1. rhombohedral ordered In$_{1.5}$Al$_{0.5}$O$_3$ [R$\bar{3}$]: r2SCAN number of electrons in occupied 5s states per In atom 0.5, centre of gravity of the occupied In 5s states with respect to the top of the valence band -4.69 eV, number of electrons in occupied 5p states per In atom 0.7, centre of gravity of the occupied In 5p states with respect to the top of the valence band -2.95 eV, number of electrons in occupied 3p states per Al atom 0.7, centre of gravity of the occupied Al 3p states with respect to the top of the valence band -3.31 eV
2. cubic HfTiFeIr [F$\bar{4}$3m]: r2SCAN number of electrons in occupied 5d states per Hf atom 3.1, occupied Hf 5d band centre relative to E$_F$ -3.08 eV, number of electrons in occupied 3d states per Ti atom 2.8, occupied Ti 3d band centre relative to E$_F$ -2.41 eV, number of electrons in occupied 3d states per Fe atom 6.9, occupied Fe 3d band centre relative to E$_F$ -1.87 eV
3. monoclinic potassium lead hafnium telluride (K2PbHfTe4) [P2/m]: r2SCAN+rVV10 number of electrons in occupied 5s states per Te atom 1.8, centre of gravity of the occupied Te 5s states with respect to the top of the valence band -10.81 eV, number of electrons in occupied 5p states per Te atom 4.7, centre of gravity of the occupied Te 5p states with respect to the top of the valence band -2.26 eV
4. orthorhombic CaAuGa$_2$Al [Imm2]: r2SCAN number of electrons in occupied 3p states per Al atom 2.2, occupied Al 3p band centre relative to E$_F$ -3.74 eV